Simulation summary

Crystal, Symmetry, Theory, Net moment [μB per atom]
LaRu4P12, No. 204, BLYP, 0.00